Q: What does HSE give for a B_N center in BN (F4̄3m) (charge +1, spin 1/2, about Cs symmetry, nucleus: B with 4 N at 1.55 to 1.59 Å, 3.85 Å from the atom with the most spin) (remark: the ground state is unsure; in a test radical the isotropic part was over 25% off the all-electron value)?
A: The smallest-magnitude principal value of the ¹¹B hyperfine tensor is 5.79 MHz, the intermediate-magnitude principal value of the ¹¹B hyperfine tensor is 6.10 MHz, the principal ¹¹B hyperfine coupling constant with the largest absolute value is 12.2 MHz and the core spin-polarisation contribution to the ¹¹B Fermi contact term is -1.65 MHz.